{"compound": "gas-phase reaction AlMe2(tBu) → AlHMe2 + Me2C=CH2", "method": "transition-state theory on r²SCAN-D4//PBE0-D3(BJ)", "remark": "not checked against measurements", "log10 of the first-order rate coefficient at the high-pressure limit, in s⁻¹, at 200 °C": 0.1, "log10 of the first-order rate coefficient at the high-pressure limit, in s⁻¹, at 300 °C": 2.3}